Calculated properties

HISS run on amorphous In-Ga-Zn oxide (In:Ga:Zn = 2:1:1) (remark: a learned potential made the glass; larger cells give narrower gaps) finished: calculated gap measured between the tail states = 3.26 eV
HSE06 on r2SCAN+rVV10 cells run on amorphous-phase Nb2O5 (remark: a learned potential made the glass) finished: calculated gap including Urbach-type tail states = 4.12 eV
HISS run on amorphous In2O3 (remark: a learned potential made the glass; larger cells give narrower gaps) finished: calculated gap measured between the tail states = 2.92 eV
DD-PBE0 on r2SCAN+rVV10 cells run on porous organosilicate glass (SiCOH) with two methyl groups to three Si (remark: the glass is a bond-switching model) finished: calculated gap including Urbach-type tail states = 10.24 eV